First-principles data

crystal  case  functional  remark  result
(2×1) Si(100) with H on every dimer atom, one each  etch step (*Si)2(*SiH)SiH + Br2(g) → (*Si)(*SiH)SiHBr + *SiBr (Br2 breaking the Si-Si back bond), 1.18 nm² cell  r²SCAN+rVV10  -  zero-point energy change upon adsorption prior to reaction 0 eV; zero-point energy correction to the reaction energy, from separated reactants to product 0.03 eV
hydroxyl-terminated m-HfO₂(-111) with 2.3 terminal and 2.3 bridging OH groups per nm²  etch step *Hf + *OH + HF(g) → *Hf-F + H2O(g) (HF turning OH into H2O), 1.31 nm² cell  r²SCAN+rVV10  -  zero-point energy change upon adsorption prior to reaction 0.08 eV; ZPE correction to the reaction energy (separated reactants → separated products) 0.01 eV
4H-SiC(0001) slab whose top-layer Si atoms are each capped with a single H  etch step (*C)SiH3 + H(g) → *C• + SiH4(g) (H• breaking the last Si-C back bond, from the Si side; once the site has reacted with 2 H2), 0.98 nm² cell  r²SCAN+rVV10  on the hexagonally stacked one of this polytype's two terraces  zero-point energy term in the adsorption energy of the pre-reaction complex 0.01 eV
α-cristobalite SiO2(101) with 4.9 single silanols per nm²  reaction O-SiH2(NEt2)* + NH2 → O-SiH(NEt2)* + NH3 (hydrogen abstraction by a radical; following O-H* + SiH2(NEt2)2 → O-SiH2(NEt2)* + HNEt2; the grafted Si is bonded to one O of the surface), 1.63 nm² cell  r²SCAN+rVV10  no other adsorption site was searched  ZPE(adsorbed pre-reaction complex) − ZPE(separated reactants) 0.09 eV
Ge(111):Cl with one Cl per top Ge  etch step (*Ge)3GeCl + H(g) → (*Ge)2GeHCl + *Ge• (H• breaking the Ge-Ge back bond), 1.25 nm² cell  r²SCAN+rVV10  -  zero-point energy change upon adsorption prior to reaction 0.02 eV